When the (110) surface of Fe3Ni8 (C2/m) (9.5 Å film) is calculated with EAM (force field), the surface energy σ is 2.12 J m⁻².

We ran LAK on a (11-20) slab of HfTeH<sub>2</sub> (R3m) (10.6 Å film) (remark: doubtful: it includes the strain energy of another functional's geometry) and found that its surface energy σ is 0.43 J m⁻².

We ran DFT (r2SCAN) on a (101) slab of Nb<sub>8</sub>Au (I4/mmm) (9.5 Å film) and found that its surface energy σ is 2.49 J m⁻².

When the (001) surface of Cu2ZrS3 (C2/m) (6.4 Å film) is calculated with hybrid DFT (HSE06), the surface energy σ is 0.34 J m⁻².

We ran DFT (r2SCAN) on a (110) slab of Cd<sub>3</sub>HgS<sub>4</sub> (Pmn2<sub>1</sub>) (10.8 Å film) and found that its surface energy σ is 0.35 J m⁻².

We ran DFT-PBEsol on the (0001) surface of MnFe3 (P63/mmc) (5.8 Å film) (remark: doubtful) and found that its surface energy σ is 3.20 J m⁻².

When a (010) slab of In<sub>2</sub>Ga<sub>3</sub>N<sub>3</sub>As<sub>2</sub> (Cm) (5.4 Å film) is calculated with DFT (r2SCAN), the surface energy σ is 0.79 J m⁻².

We ran r2SCAN+rVV10 on a (010)-oriented Ge₃SSeTe surface (Cm) (4.0 Å film) (remark: doubtful: it includes the strain energy of another functional's geometry) and found that its surface energy σ is 0.28 J m⁻².

We ran hybrid DFT (HSE06) on a (101) slab of RhAu<sub>4</sub> (I4/m) (10.2 Å film) (remark: doubtful: it includes the strain energy of another functional's geometry) and found that its surface energy σ is 1.30 J m⁻².

When a (100) slab of CuCd<sub>2</sub>InS<sub>4</sub> (I-42m) (8.5 Å film) is calculated with PET-OMat-S (machine-learned potential), the surface energy σ is 0.80 J m⁻².

When a (010) slab of RuSn<sub>4</sub> (Ccce) (11.8 Å film) is calculated with MS0 (remark: doubtful: it includes the strain energy of another functional's geometry), the surface energy σ is 0.69 J m⁻².

We ran HSEsol on a (100) slab of GaAl<sub>2</sub>As<sub>3</sub> (Cmc2<sub>1</sub>) (12.0 Å film) (remark: doubtful: it includes the strain energy of another functional's geometry) and found that its surface energy σ is 0.81 J m⁻².

When the (001) surface of Ba2CuP2O8 (C2/m) (13.2 Å film) is calculated with SevenNet-0 (machine-learned potential) (remark: not the ground state), the surface energy σ is 0.31 J m⁻².

We ran DFT (r2SCAN) on the (101) surface of Zr5RuFe4 (P4/mmm) (6.2 Å film) and found that its surface energy σ is 2.16 J m⁻².

We ran DFT-PBEsol on a (100) slab of LaPd<sub>2</sub>SbP (P4/nmm) (6.7 Å film) and found that its surface energy σ is 1.08 J m⁻².

We ran DFT (r2SCAN) on a (11-20) slab of SrHgO<sub>2</sub> (R-3m) (11.5 Å film) and found that its surface energy σ is 0.57 J m⁻².